ScOsO4 (P2/c) by r²SCAN => largest local moment 1.20 Bohr magnetons, magnetization 0.00 T, energetic preference for ferromagnetism over the lowest-lying alternative ordering -141 meV per magnetic atom
Lu3ScV4Ge4 (P4mm) by r²SCAN => mass density 7.81 g/cm3, energy above the convex hull of competing phases 4 meV per atom, cohesive energy Ec 4.95 eV/atom, DOS at the Fermi level 0.34 per eV per atom
FeBSe3 (C2/m) by r²SCAN => mass density 5.20 g/cm3, energy above the convex hull of competing phases 72 meV per atom, cohesive energy Ec 3.92 eV/atom
Sb5B24O2N22Br6F (P1) by HSE06 => calculated lowest direct bandgap 1.21 eV
ZrSiSe4 (P2_1/c) by r2SCAN+rVV10 => net magnetic moment μ 0.00 μB per atom
FeIr3 (Pm-3m) by r²SCAN => calculated band gap 0.00 eV
HfSi2N4 (R-3m) by r²SCAN => cell volume per atom 11.2 Å³ per atom
Sc3VO (P4/mmm) by r²SCAN => largest local moment 2.99 Bohr magnetons, magnetization 0.00 T, magnitude of the spin polarization at the Fermi level 0.00 %, energetic preference for ferromagnetism over the lowest-lying alternative ordering -189 meV per magnetic atom